DFT results

With PBEsol, we obtain for a (100) slab of Co3Mn [No. 139] (8.6 Å slab) (remark: doubtful) a DOS within ~0.2 eV of E_F of 1.606 states/eV per atom, a spin polarization P close to the Fermi level of -18.66 % and a largest single-site spin moment (m_max) of 3.401 Bohr magnetons.
Calculations on Ag2SiS3 [No. 9] with HSE12 yield a calculated largest E_g near the Fermi energy of 2.853 eV and a calculated occupied-unoccupied gap of 2.853 eV.
With HSE06, we obtain for the (001) surface of Y4Ga2N [I4/mmm] (14.8 Å film) a workfunction of 2.86 eV.
With PET-OMAD-S (machine-learned potential), we obtain for bromine on the selenium site (Br_Se) in Sc5CSe4 [No. 87] (on 1 of 12 sublattice sites) a ΔE_sub of 1.14 eV.
With r2SCAN, we obtain for a (110) slab of GaZnMg4 [No. 123] (6.9 Å slab) a surface energy of 0.75 J m-2.
Calculations on a (010) slab of BiSnAu2In [No. 12] (4.4 Å slab) with PBEsol (remark: doubtful) yield a DOS within ~0.2 eV of E_F of 0.418 states/eV per atom.
With r²SCAN+D4, we obtain for Al substituting for Mg in MgGa2 [I4/mmm] (1 in 9) (remark: doubtful) a DOS within ~0.4 eV of E_F of 0.363 states/eV per atom.
Calculations on a (100) slab of ordered Ga0.2Al0.8Sb [No. 119] (8.7 Å slab) with HSE03 yield an electron affinity (EA) of 3.96 eV.
With PBEsol, we obtain for pyrite-type GeN2 a mean atomic volume of 8.6 Å^3/atom.
With PBEsol, we obtain for zirconium on the tantalum site (Zr_Ta) in trirutile VTa2O6 (on 1 of 8 sublattice sites) (remark: not the ground state) a net spin magnetisation per cell of 11 Bohr magnetons and a largest single-site spin moment (m_max) of 1.871 Bohr magnetons.
Calculations on aluminum on the magnesium site (Al_Mg) (11-fold site) in Mg9Si5 [No. 176] (on 1 of 18 sublattice sites) with r2SCAN yield a DOS within ~0.4 eV of E_F of 0.142 states/eV per atom.
Calculations on a neutral tellurium vacancy (V_Te) in W3TaSe6Te2 [No. 187] (36-atom cell, μ_i = μ_i(pure element)) with r²SCAN+SOC (remark: doubtful: it includes the strain energy of another functional's geometry) yield an energy of formation of 2.08 eV.
Calculations on the (010) surface of InAl2As3 [Cc] (12.3 Å film) with HSE06 yield a calculated energy band gap of 1.73 eV.
Calculations on selenium on the chlorine site (Se_Cl) in caesium sodium bismuth chloride [No. 225] (on 1 of 18 sublattice sites) with r²SCAN+D4 (remark: doubtful: the cell's symmetry or starting geometry may have kept it from a lower structure) yield a calculated occupied-unoccupied gap of 0.000 eV.
With HSE06, we obtain for neutral antisite lithium on the scandium sublattice (Li_Sc) in Ti2ScLiO6 [No. 146] (simulation box of 40 atoms) a calculated largest E_g near the Fermi energy of 3.176 eV, a calculated occupied-unoccupied gap of 0.986 eV, a net spin magnetisation per cell of 2 Bohr magnetons and a largest single-site spin moment (m_max) of 0.556 Bohr magnetons.
Calculations on a (110) slab of ZnCuScMg [No. 216] (9.0 Å slab) with LDA (remark: doubtful) yield a DOS within ~0.2 eV of E_F of 0.567 states/eV per atom.
Calculations on a (11-20) slab of ordered In0.5Ga1.5NAs [No. 156] (9.1 Å slab) with HSE03 (remark: doubtful: it includes the strain energy of another functional's geometry) yield a surface energy of -0.30 J m-2.
Calculations on ordered CaAg2Sn0.5Ge1.5 [No. 38] with PET-OMat-S (machine-learned potential) yield a mean atomic volume of 22.1 Å^3/atom.
With MS0, we obtain for Al substituting for Ga in GaSBr [Pmn21] (1 in 8) (remark: doubtful: it includes the strain energy of another functional's geometry) a ΔE_sub of -1.37 eV.
Calculations on Ru4AlGe5 [Amm2] with LDA (remark: doubtful: it includes the strain energy of another functional's geometry) yield an energy of mixing ΔE_mix (reference states: Ru2Al3 and Ru2Ge3, both in space group I4/mmm) of -11.89 meV atom⁻¹.
Calculations on the (100) surface of AgIn5Sb [I4mm] (4.9 Å film) with r2SCAN (remark: doubtful: the cell's symmetry or starting geometry may have kept it from a lower structure) yield a workfunction of 4.07 eV.
With r2SCAN, we obtain for neutral antisite aluminum on the niobium sublattice (Al_Nb) (site 1 of 2) in AlNb4C2P [No. 187] (simulation box of 32 atoms) an average displacement of first-nearest-neighbor atoms away from the defect site of -0.082 Å and a largest displacement of a host atom of 0.082 Å.
With MS1, we obtain for K substituting for Ti in B11 TiAg (1 in 16) a DOS within ~0.4 eV of E_F of 0.611 states/eV per atom.
Calculations on neutral antisite indium on the gallium sublattice (In_Ga) (site 1 of 3) in Al3Ga3InAs7 [No. 160] (42-atom cell, μ_i = μ_i(pure element)) with PET-OMat-S+D3(BJ) (machine-learned potential) yield an energy of formation of 0.32 eV.
With rVV10, we obtain for Ga4MoVZr [No. 119] a DOS within ~0.4 eV of E_F of 0.534 states/eV per atom.
With v2-sregTM, we obtain for neutral antisite titanium on the niobium sublattice (Ti_Nb) (site 2 of 2) in MoTiNb2C4 [No. 119] (simulation box of 32 atoms) a DOS within ~0.4 eV of E_F of 0.409 states/eV per atom.
With HSE06, we obtain for a (100) slab of Bi5Ba [No. 71] (5.1 Å slab) (remark: doubtful: it includes the strain energy of another functional's geometry) a surface energy of 0.18 J m-2.
With HISS, we obtain for zircon-type yttrium vanadate a calculated largest E_g near the Fermi energy of 5.311 eV and a calculated occupied-unoccupied gap of 5.311 eV. In the lab, it shows an optical gap of 4.0 eV (absorption edge, approximate).
Calculations on the (010) surface of HgGa2Se2 [C2/m] (5.6 Å film) with TM yield an electron affinity (EA) of 4.30 eV.
With LAK, we obtain for a (001) slab of ordered Ga0.2Al0.8N [No. 71] (7.2 Å slab) a calculated energy band gap of 1.13 eV.
Calculations on Cd3STe2 [P3m1] with HISS yield a calculated energy band gap of 1.31 eV.
With HSE06, we obtain for a (110) slab of chalcopyrite zinc tin nitride (5.0 Å slab) a surface energy of 1.69 J m-2.